Calculated properties

Calculations on neutral Cu_Au (site 2 of 7) in Au₁₄CuGe (Amm2) (32-site supercell, all Δμ = 0 relative to the elemental phases) with SevenNet-0 (machine-learned potential) (remark: doubtful: it relaxed to a cell whose proportions differ from the given one's by over 8%) yield a formation energy of 0.13 eV.

With PET-MAD-S 1.6 (machine-learned potential), we obtain for a neutral Ar interstitial in MgZr3C2 (P63/mmc) (36-atom cell, from the pure elements) a formation energy of 3.16 eV.

With PET-MAD-S 1.6 (machine-learned potential), we obtain for neutral Seᵢ in Pt₅SSe₉ (P3m1) (45-site supercell, all Δμ = 0 relative to the elemental phases) (remark: doubtful: it includes the strain energy of another functional's geometry) a formation energy of 2.29 eV.

With r2SCAN+D3(BJ)+SOC, we obtain for neutral V_Pt (site 5 of 5) in BiMg₃Pt₁₂ (P4/mmm) (32-site supercell, all Δμ = 0 relative to the elemental phases) (remark: doubtful: it includes the strain energy of another functional's geometry) a formation energy of 0.91 eV.

Calculations on neutral V_Ca (next to 7 Au, 1 Ca and 6 Sn) in Au₃Ca₂Sn₂ (C2/m) (42-site supercell, all Δμ = 0 relative to the elemental phases) with PBEsol (remark: doubtful) yield a formation energy of 2.59 eV.

Calculations on neutral V_Zn (next to 6 Al, 4 Ti and 2 Zn) in Al₃Ti₂Zn₃ (Pmmm) (32-site supercell, all Δμ = 0 relative to the elemental phases) with AM05 (remark: doubtful: it includes the strain energy of another functional's geometry) yield a formation energy of 2.02 eV.

With MACE-MPA-0+D3(BJ) (machine-learned potential), we obtain for neutral Na_Mg in KMg₂NaP₂ (P4mm) (24-site supercell, all Δμ = 0 relative to the elemental phases) a formation energy of 1.19 eV.

Calculations on a neutral P vacancy (site 4 of 5) in In7P5Sb2 (R3m) (42-atom cell, from the pure elements) with r2SCAN (remark: doubtful) yield a formation energy of 2.68 eV.

Calculations on neutral Hᵢ in Ir₉NiTi₂ (P4/mmm) (48-site supercell, all Δμ = 0 relative to the elemental phases) with PBEsol yield a formation energy of 0.10 eV.

With SevenNet-0 (machine-learned potential), we obtain for neutral Pd_Au in AuPd₂RhSc₄ (R-3m) (32-site supercell, all Δμ = 0 relative to the elemental phases) a formation energy of -0.18 eV.

With r2SCAN, we obtain for neutral Cᵢ in Al₃Hf₁₂Zr (P4/mmm) (32-site supercell, all Δμ = 0 relative to the elemental phases) a formation energy of -1.23 eV.

With r2SCAN+D3(BJ), we obtain for neutral Teᵢ in iron germanium telluride (Fe₃GeTe₂) (P6₃/mmc) (36-site supercell, all Δμ = 0 relative to the elemental phases) a formation energy of 1.68 eV.

With rev-vdW-DF2, we obtain for neutral V_Ru in P₂Ru₂Sc (I4/mmm) (25-site supercell, all Δμ = 0 relative to the elemental phases) (remark: doubtful: it includes the strain energy of another functional's geometry) a formation energy of 1.25 eV.

With HSE06, we obtain for a neutral O interstitial in Sr2CaPbTe4 (P2/m) (32-atom cell, from the pure elements) (remark: doubtful: it includes the strain energy of another functional's geometry) a formation energy of -1.30 eV.

With r2SCAN+D3(BJ)-ATM, we obtain for neutral Cd_Zn (site 2 of 2) in CdMg₃S₆Zn₂ (Cm) (36-site supercell, all Δμ = 0 relative to the elemental phases) a formation energy of 0.34 eV.

Calculations on neutral V_O (next to 1 Al and 3 Ga) in AlGa₃Mg₂O₈ (R3m) (28-site supercell, all Δμ = 0 relative to the elemental phases) with HSE06 (remark: doubtful: it includes the strain energy of another functional's geometry) yield a formation energy of 5.99 eV.